Simulation summary

Crystal & Space group & System & Functional & Remark & Result \\
\hline
reaction ReI4(g) → ReI3(g) + I(g) & - & - & PBE0-D3(BJ)//ωB97X-D3(BJ) & not checked against measurements & 0 K bond dissociation energy 2.25 eV \\
aqueous cleavage of the B-N bond of B(OH)2-NHB(NH2)2 (a cluster model of boron nitride) by HF & - & 3 further explicit waters, etchant at 1 mol/L, associative path & ωB97M-V/C-PCM//B3LYP-D4 & this method missed its lab check; the change with temperature is unreliable & log₁₀(k_TST/s⁻¹) per bond (80 °C, [etchant] = 1 M) 1.0 \\
fluorinated β-Ga2O3(010) with 11.6 F/nm² & - & reaction Ga(acac)* + F* + Sn(acac)2(g) → Ga(acac)2* + SnF(acac)(g) at a top Ga atom (originally bonded to 3 F and 2 O), 1.37 nm² cell & RPBE//r2SCAN+rVV10 & not checked against measurements; a state may be metastable; the surface is metastable, as it has a lower form & reaction energy of the ligand's uptake 0.55 eV \\
free-standing Hf0.5Zr0.5O2 slab (parent phase: tetragonal P42/nmc, orientation: (001), cation layers: 6) & - & indexed on a 3.6 × 3.6 × 5.2 Å cell, Hf and Zr in alternate planes, bare & HSE06 on r2SCAN+rVV10 geometries & not checked against measurements & surface energy γ (mean of both faces) 1.30 J m⁻²; ΔE_tot w.r.t. the bulk P21/c phase 470.5 meV per cation; parent-crystal ΔE vs. bulk monoclinic (P21/c) 124.3 meV per cation; abs(E_vac(top face) − E_vac(bottom face)) 0.00 eV \\
W(CO)6/Si(100) adsorption system, bare p(2×2) substrate with buckled dimers & - & coverage 0.85 per nm², intact & rev-vdW-DF2//r2SCAN+rVV10 & the same calculation in r2SCAN+rVV10 missed its lab check; at best metastable, as a reacted form is lower in r2SCAN+rVV10 & E_slab+ads − E_slab − E_ads,free -0.56 eV \\
CsCl-type RuAl bicrystal with Mo-for-Al substitution at its Σ5 (310)[001] symmetric tilt boundary & - & 1.18 solute atoms per nm² & r²SCAN & the solute's site lies off the boundary plane & minimum Mo–Ru separation 2.53 Å; minimum Mo–Al separation 2.86 Å; net Bader charge of the Mo solute atom 0.88 e; expansion normal to the boundary relative to the clean boundary 0.04 Å \\
cubic elemental silver (Ag) & Fm-3m & in shear on (111) along [11-2], other stresses relaxed & PBEsol & the same calculation in r2SCAN missed its lab check & ideal shear strength (ISS) taken as the first peak in true stress 1.51 GPa \\
a single Ir adatom on Ru(0001) & - & - & r2SCAN+rVV10 & this method missed its lab check on barriers & activation energy for adatom hopping along the easiest direction 0.540 eV \\
amorphous mixed oxide of indium, gallium and zinc in the atomic proportions 1:1:4 & - & Zn atom (bonded to 4 O; to 5 O without the defect; 3.80 Å from the defect) at an O vacancy (charge 0; the missing O was bonded to 2 Ga and 1 Zn; nearest metals Ga at 1.4 Å, Ga at 1.6 Å, Zn at 1.7 Å, Ga at 3.1 Å and Ga at 3.5 Å) & LAK on r2SCAN geometries & such values missed their lab check; a learned potential made the glass & C_Q(⁶⁷Zn) -8.5 MHz \\
formation of Ga(C2H4)(C2H5)2 and H2 from Ga(C2H5)3 and a free H atom via gas-phase abstraction & - & - & ωB97X-D3(BJ) & - & reaction entropy ΔSr (298 K, 1 bar) 13.8 J/(mol K); change in zero-point energy on reaction -5.2 kJ/mol \\
an isolated pair of neutral Ne and Zn atoms & - & lowest electronic state found, spin-unrestricted & scalar-relativistic r2SCAN & - & number of unpaired electrons (nα − nβ) at r = 1 Å 0.00; number of unpaired electrons (nα − nβ) at r = 1.1 Å 0.00; number of unpaired electrons (nα − nβ) at r = 1.2 Å 0.00; number of unpaired electrons (nα − nβ) at r = 1.3 Å 0.00; number of unpaired electrons (nα − nβ) at r = 1.4 Å 0.00; number of unpaired electrons (nα − nβ) at r = 1.5 Å 0.00 \\
gaseous InMeCl & - & name: chloro(methyl)indium & CCSD(T)//ωB97X-D3(BJ) & not checked against measurements & vertical ionization potential 7.94 eV; adiabatic ionization energy 6.96 eV; vertical EA 1.73 eV; AEA 2.17 eV; vertical photodetachment energy of the anion 2.42 eV \\
the reaction Co(CO)2* → Co(CO)* + CO* on Co(0001) & - & - & RPBE//rev-vdW-DF2 & - & forward activation barrier from the adsorbed reactant 0.26 eV \\
native-oxide model for ruthenium consisting of a disordered RuO2 layer on Ru(0001) with 3.8 OH per square nanometre & - & inhibitor layer of acetic acid (bound by AcOH + OH* → C2H3O2* + H2O), 1.57 nm² cell & r2SCAN+rVV10 & this method missed its lab check on layers' densities and losses; one patch of a glass that a learned potential made; sensitive to the site & ΔE per molecule added, θ = 0 → 0.6 nm⁻² -1.12 eV; ΔE per molecule added, θ = 0.6 → 1.3 nm⁻² -0.46 eV; ΔE per molecule added, θ = 3.2 → 3.8 nm⁻² -0.12 eV \\
cyclo[CCHCHCHCHCH] adsorbed on Mo(321) precovered with 7.2 C per nm² & - & 1.11 nm² cell & RPBE//rev-vdW-DF2 & the same calculation in rev-vdW-DF2 missed its lab check on clean surfaces; the surface itself rearranges; the layer rearranges into a higher form than its reference, and a lower one may exist & formation energy w.r.t. CH4(g) + H2(g) 7.36 eV; shift in adsorption energy vs. the clean surface (positive if weaker) 0.64 eV \\
the transition state for diffusion of N into the Si-terminated NiSi2(111) surface & - & 2.0 N atoms/nm², between its most stable site up to 2.58 Å deep and that 2.58 to 5.16 Å deep & rev-vdW-DF2 & - & frozen-host vibration frequency of the nitrogen atom for the softer of its two modes transverse to the path 401 cm-1; N vibrational frequency (higher of two transverse modes, frozen lattice) 823 cm-1 \\
CHCC adsorbed on Al-terminated θ-CuAl2(001) & - & - & r2SCAN+rVV10//rev-vdW-DF2 & the same calculation in rev-vdW-DF2 missed its lab check; the surface itself rearranges & formation energy w.r.t. CH4(g) + H2(g) 4.94 eV \\
cubic iridium (Ir) & Fm-3m & suspended (100)-oriented film, 2.31 nm in thickness,, 12 atomic layers & r²SCAN & not checked against measurements & energy per atom relative to the bulk crystal at 0 K 0.241 eV/atom; energy relative to bulk, normalised to the nominal surface area (T = 0 K) 3.12 J m⁻² \\
reaction of YCl3 with SiH4 to form Y(SiH3)Cl2 and HCl in the gas phase & - & - & ωB97X-D3(BJ) & - & length of the newly formed Y–Si bond in the first product 2.86 Å; Mayer bond order of the new Y-Si bond in the first product 0.88; net atomic charge of Y in the first product by Hirshfeld partitioning 0.83 e; r(H–Cl) for the bond formed in the second product 1.28 Å; H–Cl Mayer bond order in the second product (new bond) 0.99 \\
OH-terminated amorphous SiO2 (4.1 OH nm⁻²) & - & reaction O-[C4H12NSi]* + AlMe3 → O-AlMe2* + [C4H12NSi]Me (AlMe3 = trimethylaluminium) at a full inhibitor layer of bis(dimethylamino)dimethylsilane (bound by SiMe2(NMe2)2 + H* → SiC4H12N* + C2H7N; 2.1 per nm²), 1.45 nm² cell, gas at 10 Pa & transition-state theory on ωB97M-V//r2SCAN+rVV10 & not checked against measurements; one patch of a glass that a learned potential made; the slab has a lower form; with estimated vibrations & log10 of the rate constant from the adsorbed state in s⁻¹ at 250 °C -5.7 \\
4H-SiC(0001), with one H on each top Si atom, after adsorbing 8.1 H per nm² & - & removal of one surface atom as SiH3(g), 0.98 nm² cell & rev-vdW-DF2//r2SCAN+rVV10 & not checked against measurements; a rebuilt layer, which a real surface needn't reach; an upper bound; on the hexagonally stacked one of this polytype's two terraces & energy cost of removal at the easiest site found, with any ligands abstracted from the surface 3.21 eV \\
product complex of the gas-phase reaction Al(CH3CH(CH3)O)(CH3)2 + B(OH)(OSiH3)2 → Al(OB(OSiH3)2)(CH3)2 + CH3CH(CH3)OH & - & singlet; second reactant: a molecular model of boron's hydroxyl; surface modeled: silica & ωB97X-D3(BJ) & - & H-O internuclear distance for the bond formed in going from reactants to products 0.99 Å; Mayer bond order for the hydrogen–oxygen bond established in the course of the reaction 0.88 \\
hexagonal La2O3 with a bare (0001) surface & - & surface O atom (bonded to 6 La; 2.0 Å below the adsorbate-free surface's top heavy atom) beside the adsorbed product of the step MoO2Cl2 → MoO2Cl* + Cl*, coverage 0.83 per nm² & r2SCAN on r2SCAN+rVV10 geometries & the product may have lower forms; a little less sure, as it converged slowly & Bader charge on core-ionised O, counting the hole's positive charge -0.87 e \\
PF3 adsorbed at the Ru/Si-terminated (110) face of CsCl-type RuSi & - & - & r2SCAN+rVV10//rev-vdW-DF2 & the same calculation in rev-vdW-DF2 missed its lab check on binding energies & harmonic Gibbs free energy of adsorption at 10 Pa and 200 °C -0.60 eV; harmonic Gibbs free energy of adsorption at 10 Pa and 300 °C -0.35 eV; harmonic Gibbs free energy of adsorption at 10 Pa and 400 °C -0.11 eV \\